Computed values

crystal  space group  system  method  computed occupied-unoccupied gap [eV]
GeSb<sub>4</sub>S<sub>7</sub>  No. 164  -  SOGGA11  0.120
KAuCl4 (potassium chloroaurate)  P2_1/c  -  DSH  4.238
Hg<sub>2</sub>SeTe  No. 160  Ag<sub>Hg</sub> (next to 4 Te), 1 in 16  DFT-HSE06  0.000
GeTe2  I-4  -  DFT (LDA)  0.000
Si<sub>8</sub>Ge<sub>5</sub>Sn<sub>3</sub>  No. 156  -  DFT-PBEsol  0.000
ZnCd<sub>7</sub>Se<sub>5</sub>Te<sub>3</sub>  No. 156  Br<sub>Se</sub> (site 3 of 5), 1 in 15  DFT-HSE06  0.000
Bi<sub>4</sub>STe<sub>5</sub>  No. 1  Sb<sub>Te</sub> (site 5 of 5), 1 in 15  rVV10  0.000
K2CdSn  Cmcm  neutral Cd interstitial, 32-atom cell  DFT-PBEsol  0.000